Computed values

[ωB97X-D3(BJ)] gas-phase protolysis Ru(C2H5)Cp(CO)2 + HI → Ru(C2H5)I(CO)2 + CpH: reaction entropy at 298 K and 1 bar = 38.8 J/(mol K), zero-point contribution to the reaction enthalpy = 7.4 kJ/mol
[r2SCAN+rVV10] single Ru adatom on free-standing monolayer h-BN with one B monovacancy under 2% biaxial tensile strain, transition state for permeation through the layer: distance from the sheet's mid-plane = 0.06 Å, Bader charge of Ru = 1.01 e, Hirshfeld moment of Ru = 0.78 μB, net spin moment = 1 μB, shortest Ru-N distance = 1.80 Å, deformation energy of the sheet = 0.72 eV
[ωB97M-V/C-PCM//B3LYP-D4] Si–N bond cleavage in SiH(NH2)2–NHSiH3 (cluster model of H-rich nitride or polysilazane) by H3PO4 in aqueous solution, 3 additional explicit H₂O, etchant at 1 mol L⁻¹, associative reaction path (remark: this method missed its lab check; the change with temperature is unreliable; probably overstates the barrier, as another protonated group would leave first; ωB97M-V's Si-N barriers are far below those from measured etch rates): log10 of the Eyring rate per bond in s⁻¹ (80 °C, 1 mol/L of etchant) = 8.4, log10 of the Eyring rate per bond in s⁻¹ (160 °C, 1 mol/L of etchant) = 8.2
[ωB97M-V//ωB97X-D3(BJ)] gaseous TaO2F, name: fluorodioxotantalum: O 2p share of the orbital emptied by vertical ionization = 98 %, root-mean-square radius of the orbital emptied by vertical ionization = 1.6 Å
[r2SCAN-D4//ωB97X-D3(BJ)] gaseous WF5(OiPr), name: pentafluoro(isopropoxo)tungsten (remark: not checked against measurements): vertical ionization energy = 11.41 eV, vertical electron affinity = 1.39 eV, adiabatic electron affinity = 1.99 eV, anion vertical detachment energy = 2.50 eV
[HSE06-D3(BJ)//r2SCAN+rVV10 with a CCSD(T) cluster correction] α-cristobalite SiO2(101) with a single-silanol surface concentration of 4.9 × 10¹⁴ cm⁻², reaction O-SiH3* + H → O-SiH2* + H2 (hydrogen abstraction by a radical; following O-H* + SiH3(NiPr2) → O-SiH3* + HNiPr2; the grafted Si is bonded to one O of the surface), cell area 1.63 nm² (remark: not checked against measurements): reaction energy (from the separated reactants to the separated products) = -0.49 eV, reaction energy (from the separated reactants to the adsorbed products, before desorption) = -0.57 eV, desorption energy of the gaseous product = 0.08 eV
[PBEsol on r2SCAN+rVV10 geometries] Pca2_1 ZrO2 (101) slab in vacuum (8 cation layers), c-axis polarization, substitution of 2 F for one O on both sides of the slab (2 per side, cell area 37 Å²) (remark: not checked against measurements; includes the effect of the field from its faces' net charge; it may have no barrier to the lower form; only metastable): excess energy per surface area (mean of both faces, relative to the crystal and free HF and H2O at 0 K) = -0.205 J/m², energy relative to the bulk monoclinic (P21/c) phase and free HF and H2O at 0 K = -7.1 meV per cation, energy change from the bare film (per O replaced by 2 F, taking up HF and giving off H2O, negative if favorable) = -2.302 eV
[PBEsol ΔSCF on r2SCAN+rVV10 geometries] bare RuAl(110), surface Al atom (bonded to 6 Ru and 3 Al, and to Ta of the adsorbate; 0.1 Å below the adsorbate-free surface's top heavy atom) beside reacted Ta(NMe2)5 (split into C8H24N4Ta (on Al and Ru), C2H5N (on Al and Ru) and H (on Ru)), coverage 1.00 per nm² (remark: its lab check passed, but had no case like this; other products may be lower): core-level Al 2p3/2 binding-energy shift (relative to the substrate's own line) = 0.14 eV
[r2SCAN+rVV10] Pt(111) with 3.7 O per nm² on its terrace, etch step *PtO + *O → PtO2(g) (the Pt is an adatom, and takes O from the terrace), 1.07 nm² cell (remark: its electronic state is in doubt): Pt-O distance at the transition state (a bond that the reaction forms) = 2.73 Å, Pt-O distance at the transition state (a bond that the reaction breaks, shorter of two) = 1.98 Å, Pt-O distance at the transition state (a bond that the reaction breaks, longer of two) = 2.88 Å, lower bound on the transition state's imaginary frequency = 124 cm-1
[rev-vdW-DF2] β-Si3N4(0001) with NH2 and NH coverages of 6.0 and 6.0 nm⁻², band of the N-H stretch of NH bonded to two Si (the lower in wavenumber of 2 such; one mode per cell) at the reacting site after the step N-H* + Hf(OMe)4 → N-Hf(OMe)3* + MeOH, 1.5 nm² surface cell (remark: such values missed their lab check in r2SCAN+rVV10; the product may have lower forms): harmonic wavenumber = 3369 cm-1
[r2SCAN on HSE06 geometries] wurtzite AlN (space group P63mc), interstitial H next to interstitial N, charge -1, spin 1/2, about Cs symmetry, nucleus: Al with 4 N at 1.76 to 1.92 Å, 1.76 Å from the atom with the most spin (remark: this charge is never the stable one): net spin on the atom (in its Voronoi cell) = -0.001 electrons
[LAK on r2SCAN geometries] amorphous form of InGaZnO4, O atom (bonded to 2 In, 1 Ga and 1 Zn; 3.16 Å from the defect) at interstitial H (charge -1; as H on metal; nearest metals Zn at 1.7 Å, In at 2.1 Å, Zn at 2.9 Å, Ga at 3.0 Å and In at 3.2 Å) (remark: such values missed their lab check; a learned potential made the glass; usually not the lowest form at this charge; includes a lasting rearrangement of the glass): quadrupole coupling C_Q of ¹⁷O = 3.34 MHz